r2SCAN run on orthorhombic Ba2ZnS3 (#62) finished: formation energy with respect to competing phases = -13 meV/atom
r2SCAN run on hexagonal Sc2Al (#194), (21-30)-oriented surface finished: work function = 3.69 eV
r2SCAN run on Sc3ZrN3 (I-43m), (310) surface finished: surface energy = 1.80 J/m2
r²SCAN+rVV10, harmonic run on cubic Cd24Be7SnSe32 (#215) finished: minimum optical phonon frequency at q = 0 (r2SCAN, imaginary given as negative) = -5 cm^-1, ω_max(Γ) (r2SCAN, no LO-TO splitting) = 458 cm^-1, DFT (r2SCAN) frequency of the lowest-lying period-doubling lattice mode (imaginary taken as negative) = 4 cm^-1, ω_max (r2SCAN) = 462 cm^-1
r2SCAN run on monoclinic Pr2W3O12 (#15) finished: formation energy from the elements = -2.83 eV atom⁻¹
r2SCAN run on ScAgSn2 (P4/mmm), (211) surface finished: work function = 3.99 eV
DD-r²SCANH with spin-orbit coupling run on tetragonal ordered Mg0.5Hg0.5Te (#122) finished: theoretical E_gap = 1.64 eV
an optimally tuned hybrid (PBE-based) run on tetragonal AgHg2GaS4 (#121) finished: tuned amount of Fock exchange in the short range = 25.0 %, spread of the Wannier function used for tuning = 2.30 Å²
r2SCAN run on orthorhombic MgRuP (#62) finished: density = 5.94 g/cm³, formation energy with respect to competing phases = -36 meV/atom, E_coh = 4.49 eV atom⁻¹, electronic density of states at the Fermi level N(EF) = 0.40 per eV per atom
r2SCAN run on rhombohedral CuNi3O6 (#146), neutral oxygen vacancy (V_O), O-rich finished: E_f = 1.91 eV
r²SCAN+rVV10 run on orthorhombic BiAuO3 (#62), (100)-oriented surface finished: surface energy = 0.43 J/m2
the study of adsorption in HSE06 (starting from r²SCAN's structures) run on Hf3GaN (Cmcm), (010) surface finished: ΔE_H* (HSE06) = -1.233 eV
DD-r²SCANH with spin-orbit coupling run on cubic La3YO6 (#206) finished: theoretical E_gap = 5.45 eV
r2SCAN run on orthorhombic NdHoZr2O7 (#74) (remark: 4f moments left out) finished: net spin moment = 0.00 μ_B/atom
HSE06 run on tetragonal Sr3MnTi2O9 (#123) finished: theoretical minimum vertical gap between the valence and conduction bands = 1.71 eV
r2SCAN run on rhombohedral Sc3CrO6 (#148), neutral oxygen vacancy (V_O) finished: E_f(VX) for the most electronegative element X = 6.26 eV, vacancy-induced change in total magnetic moment = 0.00 Bohr magnetons
r2SCAN run on orthorhombic BaNiF4 (#36) finished: G = 30 GPa, elastic modulus = 78 GPa
r²SCAN+rVV10 run on orthorhombic YMoO3 (#62) finished: average volume per atom = 12.0 Å³/atom
r2SCAN run on orthorhombic ZrIrSi (#62) finished: root mean square Fermi velocity = 3.01 10⁵ m/s, a-axis plasma frequency = 2.38 eV, unscreened plasma frequency along b = 2.85 eV, ħω_p,c = 3.32 eV
r²SCAN+rVV10 run on rhombohedral Ca7TeBr12 (#148) finished: average volume per atom = 33.8 Å³/atom
r²SCAN with independent particles and HSE06's gap, at 589 nm run on tetragonal BaAg2GeS4 (#121), gap: HSE06, wavelength: 589, thickness: 500 finished: index of refraction at λ = 589 nm (if hν is below the direct bandgap) = 2.54, birefringence Δn at 589 nm for a photon energy below the direct gap = 0.205
r2SCAN run on tetragonal TaPd5Au2 (#139), nitrogen in an interstitial position (N_i) finished: single-atom nitrogen binding energy in the host = -0.55 eV, V(host + one N atom) − V(host) = 8.9 Å³, difference in total cell magnetic moment (with minus without one interstitial N atom) = 0.00 Bohr magnetons
r²SCAN+rVV10 run on monoclinic Cs2Sb3Te6 (#12), (021)-oriented surface finished: surface energy = 0.23 J/m2
r2SCAN run on V2Ga5 (P4/mbm), (001) surface finished: work function = 3.69 eV
DD-RSH-CAM, as a correction to r²SCAN run on trigonal Ca4Ta2O9 (#165), (0001)-oriented surface finished: ionization energy (IE) calculated with the DD-RSH-CAM hybrid functional = 5.62 eV, E_vac − E_CBM (DD-RSH-CAM) = -2.37 eV
r2SCAN run on orthorhombic SrIr2Ga3 (#63) finished: G = 51 GPa, elastic modulus = 133 GPa
r²SCAN+rVV10, against HSE06's band edges run on orthorhombic Rb2AgNbSe4 (#70), hydrogen in an interstitial position (H_i) finished: depth of the defect's deepest level from the nearer band edge = 1.17 eV, donor energy level below the bottom of the conduction band = 1.17 eV, acceptor transition level relative to the valence band maximum = 1.49 eV, formation energy of interstitial H⁺ with the Fermi level at the valence band maximum = 0.69 eV
r2SCAN run on tetragonal BaAuZn2Ge (#107) finished: theoretical E_gap = 0.00 eV
r2SCAN run on tetragonal MgHg2Cd2Te5 (#119) finished: formation energy from the elements = -0.52 eV atom⁻¹
r2SCAN run on cubic ordered Ga0.75Al0.25P (#215) finished: G = 56 GPa, elastic modulus = 139 GPa
r²SCAN+rVV10 run on trigonal Ag2GaAlO4 (#164) finished: average volume per atom = 11.4 Å³/atom
PBEsol run on Ti5Si2C3 (R-3m), dilute As solute finished: heat of solution of arsenic on the carbon sublattice = 1.93 eV, enthalpy of solution of As substituting for C at the solubility limit = 2.79 eV, volume change per As atom substituting for C = 12.8 Å³